Task: estimate the harmonic transition-state theory on RPBE//rev-vdW-DF2 result for the reaction CH2C(O)CHC(CH)O* + O* → CH2C(O)CHC(C)O* + OH* on the Mo(321) surface.
Answer: log10 of the site-normalized forward rate constant in s⁻¹ at unit coverages, 200 °C 1.6, log10 of the site-normalized forward rate constant in s⁻¹ at unit coverages, 300 °C 3.6, log10 of the site-normalized forward rate constant in s⁻¹ at unit coverages, 400 °C 5.0 and log10 k_b (s⁻¹ per site, unit coverages) at 300 °C 3.5

Q: What does harmonic transition-state theory on r2SCAN+rVV10//rev-vdW-DF2 give for CH3C(CH)O* → CH3CCH* + O* on the Si-terminated CoSi2(111) surface (remark: the same calculation in rev-vdW-DF2 missed its lab check on barriers)?
A: The log10 of the forward rate coefficient in s⁻¹ at 200 °C is -0.1, the log10 of the forward rate coefficient in s⁻¹ at 300 °C is 2.1, the log10 of the forward rate coefficient in s⁻¹ at 400 °C is 3.6 and the log10 k_b (s⁻¹ per site, unit coverages) at 300 °C is 2.9.

Task: estimate the harmonic transition-state theory on r2SCAN+rVV10//rev-vdW-DF2 result for the reaction CH3CH2OH* + Cl* → CH3CH2O* + HCl* on the Ni(111) surface (remark: the same calculation in rev-vdW-DF2 missed its lab check on barriers).
Answer: log10 of the site-normalized forward rate constant in s⁻¹ at unit coverages, 200 °C -0.9, log10 of the site-normalized forward rate constant in s⁻¹ at unit coverages, 300 °C 1.5, log10 of the site-normalized forward rate constant in s⁻¹ at unit coverages, 400 °C 3.2 and log10 k_b (s⁻¹ per site, unit coverages) at 300 °C 8.9

Task: estimate the harmonic transition-state theory on optB88-vdW//rev-vdW-DF2 result for the elementary step AlH(CH3)2Cl* + RhCl2* → AlH(CH3)Cl* + Rh(CH3)Cl2* on Al/Rh-terminated RhAl(110) (remark: the same calculation in rev-vdW-DF2 missed its lab check on barriers; a bond is so stretched that an adsorbate may be little more than its pieces; the barrier may be far too high, as the path may not begin at the reactant's lowest pose).
Answer: log10 of the site-normalized forward rate constant in s⁻¹ at unit coverages, 200 °C 1.1, log10 of the site-normalized forward rate constant in s⁻¹ at unit coverages, 300 °C 3.2 and log10 of the site-normalized forward rate constant in s⁻¹ at unit coverages, 400 °C 4.6

Task: estimate the harmonic transition-state theory on rev-vdW-DF2 result for the reaction CH3CN* → CH3C* + N* on Ir(111) (remark: this method missed its lab check on barriers).
Answer: log10 of the forward rate coefficient in s⁻¹ at 200 °C 4.3, log10 of the forward rate coefficient in s⁻¹ at 300 °C 5.9, log10 of the forward rate coefficient in s⁻¹ at 400 °C 7.1, log10 k_b (s⁻¹ per site, unit coverages) at 300 °C -2.1 and log₁₀ of the surface reaction probability per collision from the gas phase at 300 °C -0.2

Q: What does harmonic transition-state theory on r2SCAN+rVV10//rev-vdW-DF2 give for the reaction Ru(dmbd)(CO)3* → Ru(CO)3* + dmbd* on Al-terminated RuAl(100) (dmbd: 2,3-dimethylbutadiene) (remark: the same calculation in rev-vdW-DF2 missed its lab check on barriers; DFT didn't follow the whole path)?
A: The log10 of the forward rate coefficient in s⁻¹ at 200 °C is 9.1, the log10 of the forward rate coefficient in s⁻¹ at 300 °C is 9.8, the log10 of the forward rate coefficient in s⁻¹ at 400 °C is 10.3, the log10 k_b (s⁻¹ per site, unit coverages) at 300 °C is -15.4 and the log₁₀ of the surface reaction probability per collision from the gas phase at 300 °C is -0.1.

Task: estimate the harmonic transition-state theory on optB88-vdW//rev-vdW-DF2 result for the reaction Al(N(CH3)2)(acac)* → Al(acac)* + N(CH3)2* on Al/Ni-terminated NiAl(110) (acac: acetylacetonate) (remark: the same calculation in rev-vdW-DF2 missed its lab check on barriers).
Answer: log10 of the forward rate coefficient in s⁻¹ at 200 °C 0.7, log10 of the forward rate coefficient in s⁻¹ at 300 °C 2.9, log10 of the forward rate coefficient in s⁻¹ at 400 °C 4.5 and log10 k_b (s⁻¹ per site, unit coverages) at 300 °C 11.4

Q: What does harmonic transition-state theory on RPBE//rev-vdW-DF2 give for the reaction CH3I* → CH3* + I* on Co/Si-terminated CoSi(100)?
A: The log10 of the forward rate coefficient in s⁻¹ at 200 °C is 5.6, the log10 of the forward rate coefficient in s⁻¹ at 300 °C is 6.8, the log10 of the forward rate coefficient in s⁻¹ at 400 °C is 7.6, the log10 k_b (s⁻¹ per site, unit coverages) at 300 °C is -0.8 and the log₁₀ of the surface reaction probability per collision from the gas phase at 300 °C is -5.7.